DFT results

Within HSE06 hybrid DFT, an iridium-on-titanium substitution in rutile O2Ti (charge +2, spin 3/2, about D2h symmetry, nucleus: Ti with 6 O at 1.86 to 2.06 Å, 3.06 Å from the atom with the most spin, mean of 2 alike) (remark: hardly checked against measurements for such a metal) is found to have a principal ⁴⁷Ti hyperfine value (smallest in size) of -2.73 MHz, a principal ⁴⁷Ti hyperfine value (middle in size) of -3.11 MHz, a principal ⁴⁷Ti hyperfine value (largest in size) of -4.90 MHz and a core-polarization part of the isotropic ⁴⁷Ti hyperfine coupling of -0.12 MHz.
A surface Al atom (bonded to 3 N; 2.1 Å below the adsorbate-free surface's top heavy atom) beside reacted GaMe3 (split into C2H6Ga (on Al and F) and CH3 (on Al)) on F-covered AlN(0001) (3 F per 4 topmost Al) (adsorbed at a surface density of 1.00 × 10¹⁴ per cm²) was studied in HSE06 ΔSCF on r2SCAN+rVV10 geometries (remark: its lab check passed, but had no case like this; the slab has an unscreened polarization field; the slab's own field lowers the top's lines by roughly 0.55 eV against the substrate's; other products may be lower), where its core-level Al 2p3/2 binding-energy shift (relative to the substrate's own line) equals 0.70 eV.